At the r2SCAN level, intermetallic La$_{6}$NiRu$_{2}$ (space group No. 12) shows a magnetisation μ$_{0M}$ of 0.031 T and an electron spin polarisation at ε$_{F}$ of 12 %.

At the r2SCAN level, intermetallic ScMnCu$_{4}$Zn$_{2}$ (space group No. 123) shows an enthalpy of formation of -0.15 eV per atom.

According to r²SCAN+rVV10, La$_{2}$YMgN (lanthanum yttrium magnesium nitride) (space group No. 123) has an occupation n_5d per La atom of 2.3, a normalized first moment of the occupied La 5d projected density of states about E$_{F}$ of -1.34 eV, an occupation n_4f per La atom of 0.1, a normalized first moment of the occupied La 4f projected density of states about E$_{F}$ of -1.74 eV, an occupation n_4d per Y atom of 1.8 and a normalized first moment of the occupied Y 4d projected density of states about E$_{F}$ of -1.49 eV.

At the r2SCAN level, Ru$_{3}$Hf$_{3}$GeSi$_{2}$ (space group No. 189) shows a partial DOS of Hf 5d states at E$_{F}$ per eV and Hf atom of 0.38, a partial DOS of Ru 4d states at E$_{F}$ per eV and Ru atom of 0.48, a partial DOS of Ge 4s states at E$_{F}$ per eV and Ge atom of 0.027, a partial DOS of Ge 4p states at E$_{F}$ per eV and Ge atom of 0.28 and a partial DOS of Si 3p states at E$_{F}$ per eV and Si atom of 0.13.